We ran HSE06+D3(BJ) on an S vacancy with 2 F atoms added near the interface between amorphous HfO<sub>2</sub> and monolayer MoS<sub>2</sub> (z = 1.5 Å into the MoS<sub>2</sub> monolayer, with z = 0 at interface 1) (remark: one site in one model; includes a wider rearrangement of the stack; not checked against measurements) and found that its binding energy against dissociation into 2 free F atoms (positive = bound), with charge +1 conserved is 7.48 eV. We ran r²SCAN on an O atom (bonded to 2 In and 1 Ga; 3.08 Å from the defect) at an O vacancy (charge +2; the missing O was bonded to 2 In and 1 Ga; nearest metals Ga at 2.6 Å, In at 2.6 Å, In at 2.8 Å, In at 3.2 Å and In at 3.4 Å) in amorphous ternary oxide containing indium and gallium in a mole ratio of 2 to 1 (remark: such values missed their lab check; a learned potential made the glass; includes a lasting rearrangement of the glass) and found that its C_Q(¹⁷O) is 5.93 MHz and its EFG tensor asymmetry is 0.19. We ran r2SCAN+rVV10//rev-vdW-DF2 on the reaction Rh(acac)(cod)* → Rh(cod)* + acac* on Rh(211) precovered with 5.6 Al per nm² (1.78 nm² cell, acac: acetylacetonate, cod: 1,5-cyclooctadiene) (remark: the same calculation in rev-vdW-DF2 missed its lab check on clean surfaces' barriers; it may split as it lands; no saddle was found on the path; the slab's lower magnetic state isn't used; the top lies below the separated reactants or products) and found that its maximum energy along the proposed reaction path, relative to the adsorbed reactant is -0.01 eV. When the reaction HfCpCl3(g) + SiH4(g) → HfSi(s) + CpH(g) + 3 HCl(g) is calculated with rev-vdW-DF2 (remark: this method missed its lab check, putting depositions too far uphill), the electronic contribution to the reaction energy is 3.74 eV, the Gibbs reaction energy at 200 °C, all gases at 1 bar each is 2.54 eV, the Gibbs reaction energy at 300 °C, all gases at 1 bar each is 2.30 eV and the Gibbs reaction energy at 400 °C, all gases at 1 bar each is 2.05 eV. We ran r2SCAN on HSE06 geometries on Ag on Si's site in 3C-SiC (space group F-43m) (3C polytype, charge -2, spin 1/2, about C3v symmetry, nucleus: Ag with 4 C at 2.15 to 2.16 Å, part of the defect, 2.16 Å from the atom with the most spin) (remark: transition-metal guests' couplings missed their lab check; the orbital term is left out, and may be large) and found that its ¹⁰⁷Ag dipolar hyperfine coupling T (A<sub>∥</sub> = a<sub>iso</sub> + 2T) is -21.5 MHz. When a Si atom (in H2ISi; bonded to 2 H and I, and to P of the surface) of reacted SiH2I2 (split into H2ISi (on In and P) and I (on In)) on bare InP (110) substrate (at a coverage of 0.68/nm²) is calculated with PBEsol ΔSCF on r2SCAN+rVV10 geometries (remark: not checked against measurements; other products may be lower), the Si 2p3/2 binding energy shift with respect to Si bound to 2 H and 2 I atoms in gaseous SiH<sub>2</sub>I<sub>2</sub> is -1.84 eV. We ran r²SCAN on a Ga atom (bonded to 4 O; 3.71 Å from the defect) at an O vacancy holding one H (charge -1; as H on metal; the missing O was bonded to 1 In, 1 Ga and 1 Zn; nearest metals Zn at 1.7 Å, In at 2.0 Å, Ga at 2.6 Å, Ga at 3.4 Å and Ga at 3.6 Å) in amorphous InGaZnO4 (cooled at 3 K/ps) (remark: not checked against measurements; a learned potential made the glass; metals trap two of the electrons, and in HSE06 such forms are almost never as stable as charge +1; without the cell's charged background, about 0.2 eV higher per unit of positive charge; with the core hole its sign may differ) and found that its initial-state ΔBE(Ga 1s) vs. the Ga mean in the defect-free film is 0.15 eV and its initial-state Ga 1s core-level binding energy shift relative to the same atom in the defect-free structure is -0.02 eV. We ran r²SCAN on V_Si near the interface of HfO<sub>2</sub>/SiO<sub>2</sub> on Si(001) (Si region, 7.2 Å from its upper (001) boundary with SiO<sub>2</sub> (interface no. 1), 4 Si in the site's first coordination shell) (remark: one site in one model; a nearby site is lower; a lower state of another sort isn't counted; the defect moves or rebonds away from this site; the same calculation in HSE06 missed its lab check) and found that its 0/-1 CTL with respect to the VBM of Si is 0.36 eV. We ran PBE0-D3(BJ)//ωB97X-D3(BJ) on the gas-phase dissociative ionization e⁻ + GaMe3(thf) → GaMe3 + THF⁺ + 2 e⁻ (thf: tetrahydrofuran) (remark: not checked against measurements) and found that its 0 K thermochemical limit for the reaction is 9.62 eV. We ran HSE on a Si atom (bonded to 2 Si at 2.37 to 2.49 Å and 1 Ge at 2.44 Å; 1.9 Å from the defect's centre; 3.6 Å into the Si0.5Ge0.5 from the interface) at a Si vacancy (charge -2; 4.9 Å into the Si0.5Ge0.5 from the interface) in a stack of coherent epitaxial Si<sub>0.5</sub>Ge<sub>0.5</sub> film on Si(001) (remark: one small model of the interface) and found that its ground-state intrinsic atomic orbital (IAO) charge on the silicon atom is 0.05 e. When Mo diffusion along the symmetrical [1-10] tilt boundary (Σ = 3, (112) boundary plane) in body-centred cubic W is calculated with RPBE (remark: the same calculation in r2SCAN missed its lab check), the segregation energy relative to the most stable site in bulk W (negative = favourable) is -0.04 eV. We ran HSE on a C vacancy near the interface of SiO2 on 4H-SiC(11-20) (5.3 Å into the 4H-SiC from interface 1, at a site bonded to 4 Si) (remark: one site in one model; this method missed its lab check; includes rebonding) and found that its configuration coordinate displacement ΔQ for the 0/-2 transition is 6.4 amu^½ Å.